InAl2N3 (space group Imm2) by PET-MAD-S 1.6 (machine-learned potential) => cell volume per atom 12 A^3/atom
BaMnWO6 (space group P312), +2% uniaxial strain along [11-20] by PBEsol+U => maximum local spin moment 3.121 μB